Compound & Space group & System & Method & Result \\
\hline
barium orthogermanate (Ba2GeO4) & I4/mmm & -1% uniaxial strain along [001] & DFT (PBEsol) & energy difference ΔE with respect to the unstrained lattice 0.675 meV per atom; uniaxial stress σ (positive in tension) -1.507 GPa \\
YScO4 & Cm & -1% biaxial strain in the (010) plane & DFT (r2SCAN) & energy difference ΔE with respect to the unstrained lattice 1.592 meV per atom; average of the two in-plane principal stresses (tension taken as positive) -2.151 GPa \\